DFT results

According to r2SCAN, Lu2ZnO4 (C2/m) has a vibrational free energy F_vib at T = 50 K of 57 meV atom⁻¹, a vibrational free energy F_vib at T = 100 K of 55 meV atom⁻¹, a vibrational free energy F_vib at T = 200 K of 43 meV atom⁻¹, a vibrational free energy F_vib at T = 298 K of 23 meV atom⁻¹, a vibrational free energy F_vib at T = 600 K of -77 meV atom⁻¹ and a vibrational free energy F_vib at T = 1000 K of -265 meV atom⁻¹.

According to r²SCAN+rVV10, Er(OH)2Cl (P21/m) has a vibrational free energy F_vib at T = 50 K of 139 meV atom⁻¹, a vibrational free energy F_vib at T = 100 K of 137 meV atom⁻¹, a vibrational free energy F_vib at T = 200 K of 128 meV atom⁻¹, a vibrational free energy F_vib at T = 298 K of 113 meV atom⁻¹, a vibrational free energy F_vib at T = 600 K of 35 meV atom⁻¹ and a vibrational free energy F_vib at T = 1000 K of -117 meV atom⁻¹.

At the r²SCAN+U level, kanonaite (MnAlSiO5) shows a vibrational free energy F_vib at T = 50 K of 91 meV atom⁻¹, a vibrational free energy F_vib at T = 100 K of 90 meV atom⁻¹, a vibrational free energy F_vib at T = 200 K of 85 meV atom⁻¹, a vibrational free energy F_vib at T = 298 K of 75 meV atom⁻¹, a vibrational free energy F_vib at T = 600 K of 10 meV atom⁻¹ and a vibrational free energy F_vib at T = 1000 K of -127 meV atom⁻¹.

According to r²SCAN+rVV10, monoclinic Hf(HPO4)2·H2O (P21/c, no. 14) has a vibrational free energy F_vib at T = 50 K of 145 meV atom⁻¹, a vibrational free energy F_vib at T = 100 K of 144 meV atom⁻¹, a vibrational free energy F_vib at T = 200 K of 137 meV atom⁻¹, a vibrational free energy F_vib at T = 298 K of 124 meV atom⁻¹, a vibrational free energy F_vib at T = 600 K of 58 meV atom⁻¹ and a vibrational free energy F_vib at T = 1000 K of -76 meV atom⁻¹.

According to r2SCAN, monoclinic PuH2CP2O6 (C2/m, no. 12) has a vibrational free energy F_vib at T = 50 K of 128 meV atom⁻¹, a vibrational free energy F_vib at T = 100 K of 127 meV atom⁻¹, a vibrational free energy F_vib at T = 200 K of 120 meV atom⁻¹, a vibrational free energy F_vib at T = 298 K of 108 meV atom⁻¹, a vibrational free energy F_vib at T = 600 K of 43 meV atom⁻¹ and a vibrational free energy F_vib at T = 1000 K of -91 meV atom⁻¹.

According to r²SCAN+rVV10, triclinic CsSnSe3 (P-1, no. 2) has a vibrational free energy F_vib at T = 50 K of 19 meV atom⁻¹, a vibrational free energy F_vib at T = 100 K of 11 meV atom⁻¹, a vibrational free energy F_vib at T = 200 K of -19 meV atom⁻¹, a vibrational free energy F_vib at T = 298 K of -61 meV atom⁻¹, a vibrational free energy F_vib at T = 600 K of -233 meV atom⁻¹ and a vibrational free energy F_vib at T = 1000 K of -522 meV atom⁻¹.

According to r2SCAN, cubic CdO (Fm-3m, no. 225) has a vibrational free energy F_vib at T = 50 K of 42 meV atom⁻¹, a vibrational free energy F_vib at T = 100 K of 39 meV atom⁻¹, a vibrational free energy F_vib at T = 200 K of 25 meV atom⁻¹, a vibrational free energy F_vib at T = 298 K of 0.0 meV atom⁻¹, a vibrational free energy F_vib at T = 600 K of -115 meV atom⁻¹ and a vibrational free energy F_vib at T = 1000 K of -326 meV atom⁻¹.

According to r2SCAN, trigonal LaF3 (P-3c1, no. 165) has a vibrational free energy F_vib at T = 50 K of 43 meV atom⁻¹, a vibrational free energy F_vib at T = 100 K of 40 meV atom⁻¹, a vibrational free energy F_vib at T = 200 K of 26 meV atom⁻¹, a vibrational free energy F_vib at T = 298 K of 3 meV atom⁻¹, a vibrational free energy F_vib at T = 600 K of -111 meV atom⁻¹ and a vibrational free energy F_vib at T = 1000 K of -319 meV atom⁻¹.

At the r²SCAN+rVV10 level, monoclinic Y2SnSe4 (C2/m, no. 12) shows a vibrational free energy F_vib at T = 50 K of 22 meV atom⁻¹, a vibrational free energy F_vib at T = 100 K of 16 meV atom⁻¹, a vibrational free energy F_vib at T = 200 K of -10 meV atom⁻¹, a vibrational free energy F_vib at T = 298 K of -48 meV atom⁻¹, a vibrational free energy F_vib at T = 600 K of -206 meV atom⁻¹ and a vibrational free energy F_vib at T = 1000 K of -476 meV atom⁻¹.

According to r2SCAN, Cu2(AsO4)Cl (P21/m) has a vibrational free energy F_vib at T = 50 K of 62 meV atom⁻¹, a vibrational free energy F_vib at T = 100 K of 60 meV atom⁻¹, a vibrational free energy F_vib at T = 200 K of 49 meV atom⁻¹, a vibrational free energy F_vib at T = 298 K of 29 meV atom⁻¹, a vibrational free energy F_vib at T = 600 K of -68 meV atom⁻¹ and a vibrational free energy F_vib at T = 1000 K of -253 meV atom⁻¹.

At the r2SCAN level, triclinic Ba2P2TeO9 (P-1, no. 2) shows a vibrational free energy F_vib at T = 50 K of 78 meV atom⁻¹, a vibrational free energy F_vib at T = 100 K of 75 meV atom⁻¹, a vibrational free energy F_vib at T = 200 K of 64 meV atom⁻¹, a vibrational free energy F_vib at T = 298 K of 45 meV atom⁻¹, a vibrational free energy F_vib at T = 600 K of -45 meV atom⁻¹ and a vibrational free energy F_vib at T = 1000 K of -218 meV atom⁻¹.

At the r2SCAN level, orthorhombic BaMgZnS3 (Cmcm, no. 63) shows a vibrational free energy F_vib at T = 50 K of 34 meV atom⁻¹, a vibrational free energy F_vib at T = 100 K of 30 meV atom⁻¹, a vibrational free energy F_vib at T = 200 K of 12 meV atom⁻¹, a vibrational free energy F_vib at T = 298 K of -17 meV atom⁻¹, a vibrational free energy F_vib at T = 600 K of -147 meV atom⁻¹ and a vibrational free energy F_vib at T = 1000 K of -378 meV atom⁻¹.

According to r2SCAN, rhombohedral BiMg2InO6 (R3, no. 146) has a vibrational free energy F_vib at T = 50 K of 66 meV atom⁻¹, a vibrational free energy F_vib at T = 100 K of 65 meV atom⁻¹, a vibrational free energy F_vib at T = 200 K of 57 meV atom⁻¹, a vibrational free energy F_vib at T = 298 K of 42 meV atom⁻¹, a vibrational free energy F_vib at T = 600 K of -40 meV atom⁻¹ and a vibrational free energy F_vib at T = 1000 K of -204 meV atom⁻¹.

At the r²SCAN+U level, BiCoRuO6 (P312) shows a vibrational free energy F_vib at T = 50 K of 67 meV atom⁻¹, a vibrational free energy F_vib at T = 100 K of 65 meV atom⁻¹, a vibrational free energy F_vib at T = 200 K of 56 meV atom⁻¹, a vibrational free energy F_vib at T = 298 K of 40 meV atom⁻¹, a vibrational free energy F_vib at T = 600 K of -45 meV atom⁻¹ and a vibrational free energy F_vib at T = 1000 K of -214 meV atom⁻¹.

At the r2SCAN level, monoclinic BP3N6 (P21/c, no. 14) shows a vibrational free energy F_vib at T = 50 K of 126 meV atom⁻¹, a vibrational free energy F_vib at T = 100 K of 126 meV atom⁻¹, a vibrational free energy F_vib at T = 200 K of 123 meV atom⁻¹, a vibrational free energy F_vib at T = 298 K of 117 meV atom⁻¹, a vibrational free energy F_vib at T = 600 K of 74 meV atom⁻¹ and a vibrational free energy F_vib at T = 1000 K of -31 meV atom⁻¹.

At the r²SCAN+rVV10 level, monoclinic C2H10N2O12S4Zn3 (C2/c, no. 15) shows a vibrational free energy F_vib at T = 50 K of 162 meV atom⁻¹, a vibrational free energy F_vib at T = 100 K of 160 meV atom⁻¹, a vibrational free energy F_vib at T = 200 K of 152 meV atom⁻¹, a vibrational free energy F_vib at T = 298 K of 138 meV atom⁻¹, a vibrational free energy F_vib at T = 600 K of 72 meV atom⁻¹ and a vibrational free energy F_vib at T = 1000 K of -58 meV atom⁻¹.

At the r²SCAN+rVV10 level, trigonal BaMg2BiSb (P3m1, no. 156) shows a vibrational free energy F_vib at T = 50 K of 24 meV atom⁻¹, a vibrational free energy F_vib at T = 100 K of 18 meV atom⁻¹, a vibrational free energy F_vib at T = 200 K of -8 meV atom⁻¹, a vibrational free energy F_vib at T = 298 K of -44 meV atom⁻¹, a vibrational free energy F_vib at T = 600 K of -200 meV atom⁻¹ and a vibrational free energy F_vib at T = 1000 K of -467 meV atom⁻¹.

At the r2SCAN level, trigonal KNaThF6 (P-3, no. 147) shows a vibrational free energy F_vib at T = 50 K of 41 meV atom⁻¹, a vibrational free energy F_vib at T = 100 K of 38 meV atom⁻¹, a vibrational free energy F_vib at T = 200 K of 24 meV atom⁻¹, a vibrational free energy F_vib at T = 298 K of -1 meV atom⁻¹, a vibrational free energy F_vib at T = 600 K of -117 meV atom⁻¹ and a vibrational free energy F_vib at T = 1000 K of -329 meV atom⁻¹.

At the r2SCAN level, Zr5CuSn3 (P63/mcm) shows a vibrational free energy F_vib at T = 50 K of 26 meV atom⁻¹, a vibrational free energy F_vib at T = 100 K of 21 meV atom⁻¹, a vibrational free energy F_vib at T = 200 K of -1 meV atom⁻¹, a vibrational free energy F_vib at T = 298 K of -34 meV atom⁻¹, a vibrational free energy F_vib at T = 600 K of -179 meV atom⁻¹ and a vibrational free energy F_vib at T = 1000 K of -431 meV atom⁻¹.

At the r2SCAN level, rhombohedral Cu2MgCr4S8 (R-3m, no. 166) shows a vibrational free energy F_vib at T = 50 K of 44 meV atom⁻¹, a vibrational free energy F_vib at T = 100 K of 42 meV atom⁻¹, a vibrational free energy F_vib at T = 200 K of 30 meV atom⁻¹, a vibrational free energy F_vib at T = 298 K of 8 meV atom⁻¹, a vibrational free energy F_vib at T = 600 K of -100 meV atom⁻¹ and a vibrational free energy F_vib at T = 1000 K of -302 meV atom⁻¹.

At the r2SCAN level, monoclinic Ca2(C2O4)Cl2·2H2O (C2/m, no. 12) shows a vibrational free energy F_vib at T = 50 K of 142 meV atom⁻¹, a vibrational free energy F_vib at T = 100 K of 140 meV atom⁻¹, a vibrational free energy F_vib at T = 200 K of 132 meV atom⁻¹, a vibrational free energy F_vib at T = 298 K of 118 meV atom⁻¹, a vibrational free energy F_vib at T = 600 K of 45 meV atom⁻¹ and a vibrational free energy F_vib at T = 1000 K of -98 meV atom⁻¹.

At the r2SCAN level, monoclinic KZn4(BO3)3 (P2/c, no. 13) shows a vibrational free energy F_vib at T = 50 K of 87 meV atom⁻¹, a vibrational free energy F_vib at T = 100 K of 85 meV atom⁻¹, a vibrational free energy F_vib at T = 200 K of 74 meV atom⁻¹, a vibrational free energy F_vib at T = 298 K of 56 meV atom⁻¹, a vibrational free energy F_vib at T = 600 K of -30 meV atom⁻¹ and a vibrational free energy F_vib at T = 1000 K of -196 meV atom⁻¹.

According to r²SCAN+U, monoclinic Ca2MoF8 (C2/m, no. 12) has a vibrational free energy F_vib at T = 50 K of 53 meV atom⁻¹, a vibrational free energy F_vib at T = 100 K of 51 meV atom⁻¹, a vibrational free energy F_vib at T = 200 K of 41 meV atom⁻¹, a vibrational free energy F_vib at T = 298 K of 21 meV atom⁻¹, a vibrational free energy F_vib at T = 600 K of -76 meV atom⁻¹ and a vibrational free energy F_vib at T = 1000 K of -263 meV atom⁻¹.

At the r2SCAN level, tetragonal GdPS4 (I41/acd, no. 142) shows a vibrational free energy F_vib at T = 50 K of 46 meV atom⁻¹, a vibrational free energy F_vib at T = 100 K of 42 meV atom⁻¹, a vibrational free energy F_vib at T = 200 K of 27 meV atom⁻¹, a vibrational free energy F_vib at T = 298 K of 1 meV atom⁻¹, a vibrational free energy F_vib at T = 600 K of -115 meV atom⁻¹ and a vibrational free energy F_vib at T = 1000 K of -328 meV atom⁻¹.